Simulation summary

Calculations on a Si dangling bond (backed by three N) near the interface of SiO2 on Si3N4 (2.0 Å into the amorphous Si3N4 from interface 1) with TASK (remark: one site in one model; the glass itself may hold the carrier; the same calculation in HSE06 missed its lab check) yield a (+1/0) charge transition level above the VBM of amorphous Si3N4 of 0.49 eV.